Simulation summary

Formula; Space group; Case; Functional; Result
KNaGeAs2; Ima2, No. 46; -0.5% (001) biaxial strain; GGA-PBE; "longest distance from As to its first shell of neighbours 2.490 Å; strain normal to the (001) plane 0.389 %"
TiBiFe2O6; R3; -; CHGNet 0.3.0 (machine-learned potential); volume 12.1 Å³/atom
NbTi3Si2Ge2; Pmm2, No. 25; +0.8% (001) biaxial strain; PET-MAD-S 1.6 (machine-learned potential); "energy relative to the unstrained cell 1.079 meV/atom; mean in-plane stress, positive in tension 1.415 GPa"
TaNbCN; P4/mmm, No. 123; uniaxial strain ε = +4.5% along [001]; r²SCAN; "lattice constant a 3.115 Å; lattice constant c 4.648 Å; density 11.04 g/cm³; mean distance to the nearest neighbour 2.202 Å; shortest distance from Nb to its first shell of neighbours 2.202 Å; longest distance from Nb to its first shell of neighbours 2.324 Å"